According to DFT-PBEsol, the (001) surface plane of B1 GdN (d_slab = 9.8 Å) has a workfunction of 2.74 eV.